the study of adsorption in HSE06+D4 (starting from r2SCAN's structures) gives trigonal copper(II) sulfide(0001) (P-3m1) a HSE06+D4 adsorption energy of hydrogen of -1.31 eV.